transition-state theory on optB88-vdW//r²SCAN+rVV10 gives the reaction O-H* + AlMe2(OiPr) → O-AlMe(OiPr)* + CH4 (AlMe2(OiPr) = isopropoxodimethylaluminium) at a full inhibitor layer of bis(dimethylamino)dimethylsilane (bound by SiMe2(NMe2)2 + H* → SiC4H12N* + C2H7N; 2.1 per nm²), less one molecule per cell, on a-SiO2 with an OH site density of 4.1 sites/nm² (in-plane cell area 1.45 nm², pressure of the gas 10 Pa) (remark: not checked against measurements; one patch of a glass that a learned potential made; the reference layer relaxed to a lower form; the slab has a lower form; with estimated vibrations) a lg(r_net / s⁻¹) per site, competing pathways excluded, T = 150 °C of -3.1, a lg(r_net / s⁻¹) per site, competing pathways excluded, T = 250 °C of -0.5 and a lg(r_net / s⁻¹) per site, competing pathways excluded, T = 350 °C of -0.3.